Computed values

HSE06 gives intermetallic Ba2Zn2Pb (space group C2/c) an E_form of -0.34 eV per atom.